First-principles data

| Crystal | Space group | System | Method | Remark | Result |
|---|---|---|---|---|---|
| Cd2CrAl3O8 | R-3m | - | HSE06 | - | net moment 0.21 μB per atom |
| YbPd5Al2 | I4/mmm | - | PBEsol+SOC | 4f levels left out | computed band gap 0.00 eV |
| Ag<sub>2</sub>ZnCl<sub>4</sub> | #39 | - | r2SCAN | doubtful: it includes the strain energy of another functional's geometry | energy of formation -0.88 eV per atom |
| Sc<sub>5</sub>HfN<sub>5</sub> | #12 | at 9 GPa | PBEsol | - | computed band gap 0.00 eV |
| KNa<sub>2</sub>VO<sub>4</sub> | #121 | - | LDA | doubtful: it includes the strain energy of another functional's geometry | energy of formation -2.39 eV per atom |
| RuAgCu<sub>2</sub> | #10 | +2.4% biaxial strain in the (001) plane | r2SCAN | - | volume 14.0 Å³ per atom |
| MgMn<sub>4</sub>Se<sub>2</sub>Te<sub>3</sub> | #119 | - | r2SCAN | - | net moment 2.00 μB per atom |
| Y<sub>2</sub>CrAlO<sub>6</sub> | #123 | - | mTASK | not the ground state | net moment 0.30 μB per atom |
| C8H2F4O4 | C2/m | at 4.5 GPa | rVV10 | - | volume 9.8 Å³ per atom |
| SrIn2O4 | Ama2 | -0.75% biaxial strain in the (001) plane | r2SCAN-L | - | hole mass (harmonic mean over directions) 1.247 m_e |
| Fe<sub>4</sub>Pt<sub>3</sub>Co | #12 | - | HISS | - | net moment 2.01 μB per atom |
| GaBAs<sub>2</sub> | #160 | - | vdW-DF-C09 | - | computed band gap 0.17 eV |
| Ca2Pd2Ag | C2/c | - | r2SCAN | - | bulk modulus 64 GPa |
| B<sub>6</sub>O | #166 | - | LDA | - | computed band gap 1.92 eV |
| Ru<sub>2</sub>PdNi<sub>3</sub>GeSi<sub>2</sub> | #40 | at 1.5 GPa | r2SCAN | - | lattice constant a 7.425 Å; lattice constant b 10.08 Å; lattice constant c 5.907 Å; density 9.213 g/cm³; mean distance to the nearest neighbour 2.330 Å; shortest distance from Pd to its first shell of neighbours 2.523 Å |
| Pb<sub>2</sub>Mg<sub>2</sub>SSe<sub>3</sub> | #99 | +3% biaxial strain in the (110) plane | LDA | - | hole mass (harmonic mean over directions) 0.260 m_e; energy relative to the unstrained cell 17.87 meV/atom; mean in-plane stress, positive in tension 3.682 GPa |
| AgCr<sub>4</sub>MnSe<sub>8</sub> | #216 | -2.4% biaxial strain in the (001) plane | v2-sregTM | - | density of states within about 0.4 eV of the Fermi level 0.245 states/eV per atom; spin polarisation near the Fermi level 86.28 %; largest spin moment on one atom 4.073 μB |
| Mg<sub>2</sub>HfIn | #123 | - | RPA@r2SCAN | - | energy of formation -0.09 eV per atom |
| Cu3Au-type ScIr<sub>3</sub> | - | at 2 GPa | PBEsol | - | density of states within about 0.2 eV of the Fermi level 1.012 states/eV per atom; mean Fermi velocity 4.061 10⁵ m/s; shear modulus (Hill average) 131.4 GPa; Young's modulus (Hill average) 341.5 GPa; elastic constant C11 384.8 GPa; elastic constant C12 233.3 GPa |
| MgAgInTe<sub>3</sub> | #8 | on the lattice of MgAgGaTe3 | HSE06 | - | mean distance to the nearest neighbour 2.723 Å; mean distance from the In site to its 4 nearest neighbours 2.767 Å |
| Sn3CoNi12 | P4/mmm | - | MACE-MPA-0 (machine-learned potential) | - | volume 12.4 Å³ per atom |
| SbTiO<sub>3</sub> | #160 | - | PBEsol | - | computed band gap 0.00 eV |
| Ba<sub>2</sub>UCuO<sub>6</sub> | #139 | - | MS1 | - | net moment 0.10 μB per atom |
| ordered Al<sub>0.625</sub>Ga<sub>0.375</sub>N | #21 | - | mBJ | - | mean electron mass 0.38 electron masses |
| TaPd<sub>2</sub>Ni | #139 | - | HSE06 | - | lowest optical phonon at the zone centre (negative if imaginary) 124.5 cm⁻¹ |
| ordered Zr<sub>0.75</sub>Ti<sub>0.25</sub>As | #156 | at 7.5 GPa | LDA | - | computed band gap 0.00 eV |
| TeAsI | #11 | - | rev-vdW-DF2 | - | energy of formation -0.27 eV per atom |
| Ac<sub>2</sub>SeTeF<sub>2</sub> | #164 | - | r2SCAN | - | elastic constant C13 39.77 GPa; elastic constant C33 104.7 GPa; elastic constant C44 41.88 GPa; Poisson's ratio (Hill average) 0.265; longitudinal speed of sound in a polycrystal 4.051 km/s; transverse speed of sound in a polycrystal 2.291 km/s |
| Ti<sub>2</sub>NbCu<sub>12</sub> | #87 | at 15 GPa | r2SCAN | - | density of states within about 0.4 eV of the Fermi level 0.496 states/eV per atom |
| MgCdS2 | Amm2 | - | PBEsol | - | elastic Debye temperature 204.5 K |
| SrPd<sub>2</sub>In | #51 | - | PBEsol | - | energy of formation -0.60 eV per atom |
| Ti<sub>5</sub>TaSb<sub>2</sub> | #115 | +2% uniaxial strain along [001] | r2SCAN | doubtful: the average over energy may be far from the value at the Fermi level itself, and can even change the other way | density of states within about 0.2 eV of the Fermi level 1.479 states/eV per atom |